DFT results

Sc₅ZrRh₄ (1 1 0) (P4/mmm), 9.0 Å thick layer | r²SCAN | average distance from each atom to its closest neighbor 2.719 Å | slab thickness between the outermost nuclei 6.919 Å | shortest interatomic distance 2.587 Å
FePtNi, (100) film, about 8 Å thick (on the ordered crystal's own axes), with Mn for the outermost Fe | GGA-PBEsol | magnetization M 1.5 μB per atom
YScIn₂N₄ (P4mm) | GGA-PBEsol | electron effective mass 0.28 m₀
BaCuSi2O6 (I4/mmm), neutral Si vacancy, 40-atom cell, from the pure elements | GGA-PBEsol | E_f 11.1 eV
In₂Al₂P₃As (112̄0) (P3m1), 8.1 Å thick layer | HSE | ionisation energy 6.0 eV
Sc₄PtNi₂Au (112̄0) (R3̄m), 9.1 Å thick layer | r²SCAN | DOS within ~0.2 eV of E_F 0.684 states/eV per atom
Mg₁₄NbBi (P6̄m2), neutral Mg vacancy (next to 10 Mg and 2 Nb), supercell size: 48 atoms, reference: pure elements | HSE (remark: doubtful: it includes the strain energy of another functional's geometry) | E_f 1.3 eV
Hf₅CuZn₄ (1 1 0) (P4/mmm), 9.2 Å thick layer | DFT-LDA (remark: doubtful: it includes the strain energy of another functional's geometry) | specific surface energy 2.4 J m⁻²
Mo2NiAl9 (P1), neutral Al-on-Mo antisite (next to 9 Al and 3 Ni), 36-atom cell, from the pure elements | SevenNet-l3i5 (machine-learned potential) | E_f 0.8 eV
Rb₂PdO₂ (0 1 0) (Cmc2₁), 22.3 Å thick layer | WC | ionisation energy 1.3 eV
elpasolite Cs₂NaBiCl₆, Se substituting for Cl, substitution level 1/18 | GGA-PBEsol (remark: doubtful: the cell's symmetry or starting geometry may have kept it from a lower structure) | calculated energy gap between occupied and unoccupied states 0.000 eV
Ti4SiBi2 (I4/mcm), (101) surface, 6.6 Å film | optB88-vdW (remark: doubtful: it includes the strain energy of another functional's geometry) | specific surface energy 1.6 J m⁻²
Mg2Si3O8 (C2/m), (110) surface, 14.2 Å film | GGA-PBEsol | ionisation energy 7.1 eV
ScPtIn₂ (I4/mmm) | HSE (remark: doubtful: it includes the strain energy of another functional's geometry) | ΔE_f -0.7 eV/atom
β-B₃Si, Tl substituting for Si (site 1 of 2), substitution level 1/16 | r²SCAN | net spin magnetic moment per cell 1 Bohr magnetons | largest local magnetic moment (spin contribution) 0.130 Bohr magnetons
CoNi₂Sn₄ (1 1 0) (C2/m), 7.6 Å thick layer | WC | DOS within ~0.2 eV of E_F 0.784 states/eV per atom
β-Cr2N (P-31m), (10-10) surface, 8.2 Å film | GGA-PBEsol | DOS within ~0.2 eV of E_F 0.864 states/eV per atom
BaAgSi, slab cut parallel to the (112̄0) plane, ≈11-Å-thick layer, indices in the ordered crystal's lattice basis | vdW-DF3-opt1 | DOS within ~0.2 eV of E_F 0.873 states/eV per atom
GaAlN₂ (0 1 0) (Pna2₁), 9.4 Å thick layer | HSE (remark: doubtful: the run may have ended in a false, metastable or unconverged electronic or spin state) | ionisation energy 6.6 eV
CoPtNi₂ (P4/mmm), Fe substituting for Ni, 25% Fe-doped | GGA-PBEsol | cell length a 3.619 Å | cell length c 3.605 Å | average nearest-neighbor distance at the 12-coordinate dopant site 2.556 Å | ΔV/V (per-atom volumes) 0.820 %
SnGe₄SSe₄ (112̄0) (R3m), 3.9 Å thick layer | HSE | specific surface energy 0.1 J m⁻²
Sc₂Ti₂BiSb (I4mm), neutral Sc-on-Bi antisite, supercell size: 30 atoms, reference: pure elements | AM05 (remark: doubtful: it includes the strain energy of another functional's geometry) | E_f 2.8 eV
CoNiV₄Se₈ (P1̄) | GGA-PBEsol (remark: doubtful: the average over energy may be far from the value at the Fermi level itself, and can even change the other way) | DOS within ~0.4 eV of E_F 0.748 states/eV per atom
CuSeO₄ (P1̄), F substituting for O (site 2 of 4), substitution level 1/24 | r²SCAN (remark: doubtful: two programs disagree under PBEsol) | net spin magnetic moment per cell 5 Bohr magnetons